Simulation summary

GaAlNBi in Pmm2, orthorhombic | DFT (PBEsol) | enthalpy of formation -0.09 eV/atom